Calculated properties

When OH-terminated a-SiO₂ with 5.5 HF/nm² adsorbed (rearranged structure) (periodic surface cell, 1.45 nm² in area) is calculated with RPBE//r2SCAN+rVV10 (remark: a rebuilt layer, which a real surface needn't reach; one patch of a glass that a learned potential made), the vacuum-level shift ΔE_vac from the unmodified surface, with the slab-interior potential as reference is 0.49 eV.

We ran RPBE//r2SCAN+rVV10 on OH/H-terminated Si(100)-(2×1), one OH and one H per dimer with the OH all on one side of the row, with 2.5 OH per nm² replaced by F (periodic surface cell, 1.18 nm² in area) (remark: r2SCAN+rVV10 missed its lab check on level shifts) and found that its vacuum-level shift ΔE_vac from the unmodified surface, with the slab-interior potential as reference is 0.72 eV.

We ran RPBE//r2SCAN+rVV10 on rearranged bare monoclinic HfO₂(001) after adsorption of 8.5 HCl/nm² (periodic surface cell, 1.05 nm² in area) (remark: a rebuilt layer, which a real surface needn't reach) and found that its vacuum-level shift ΔE_vac from the unmodified surface, with the slab-interior potential as reference is 1.13 eV.

When initially clean β-Si₃N₄(101̄0) with 9.1 Cl/nm² adsorbed (periodic surface cell, 1.32 nm² in area) is calculated with rev-vdW-DF2//r2SCAN+rVV10 (remark: a rebuilt layer, which a real surface needn't reach), the vacuum-level shift ΔE_vac from the unmodified surface, with the slab-interior potential as reference is -0.03 eV.